The reaction Ru(tmm)(CO)3 → C7H5O3Ru* + H* (by C-H scission, and then H2O leaves to the gas; Ru(tmm)(CO)3 = tricarbonyl(trimethylenemethane)ruthenium) at a full inhibitor layer of 3-hexyne (bound by hexyne + H* → C6H11*; 2.8 per nm²) on w-CoO(0001) with a bridging OH density of 5.7 × 10¹⁴ cm⁻² (Co native oxide model) (1.40 nm² cell, gas at 10 Pa) was studied in transition-state theory on r²SCAN+rVV10 (remark: not checked against measurements; an unconfirmed saddle; with estimated vibrations), where its Arrhenius activation energy of the reaction from the adsorbed state (250 °C) equals 2.57 eV, its log10 of the prefactor of the reaction from the adsorbed state in s⁻¹ (250 °C) equals 12.9, its log10 of the rate constant of the reaction from the adsorbed state in s⁻¹ (250 °C) equals -11.8, its log10 of the reverse rate constant in s⁻¹ (250 °C) equals 11.9 and its log10 of the reaction probability per collision (250 °C) equals -34.0.